Compound & System & Functional & Remark & Result \\
\hline
AB thermal ALD cycle for Co on Co(0001) with A = Co(Me-amd)2 and B = (CH$_3$)$_3$CNH$_2$ & doses: 10 Pa for 2 s then 100 Pa for 10 s, with 5 s purges, Me-amd: N,N'-dimethylacetamidinate & a mean-field microkinetic model on optB88-vdW//rev-vdW-DF2 (worse than guessing on published processes) & this model missed its lab check; the model has no sink for the precursor's carbon, so any that stays limits growth; saturation is unsure, as dense layers rebuild the surface; no growth of Co, with solid C favoured; that may be false, as this functional puts deposition too far uphill & net per-cycle Co growth at 100 °C 0.00 atoms/nm²; net per-cycle Co growth at 200 °C 0.00 atoms/nm²; net per-cycle Co growth at 300 °C 0.00 atoms/nm²; net per-cycle Co growth at 400 °C 0.00 atoms/nm² \\
CoSi$_2$ thermal ALD (CpCo(CO)2 → SiHCl$_3$ → H$_2$) on Co/Si-terminated CoSi$_2$(110) & doses: 10 Pa for 2 s then 100 Pa for 10 s then 100 Pa for 10 s, with 5 s purges & a mean-field microkinetic model on r²SCAN+rVV10//rev-vdW-DF2 (worse than guessing on published processes) & this model missed its lab check; the precursor already loosens a ligand as it lands; the model has no sink for the precursor's carbon, so any that stays limits growth; no growth of CoSi2, with solid C favoured; that may be false, as this functional puts deposition too far uphill & net per-cycle Co growth at 300 °C 0.00 atoms/nm²; net per-cycle Si growth at 300 °C 0.00 atoms/nm² \\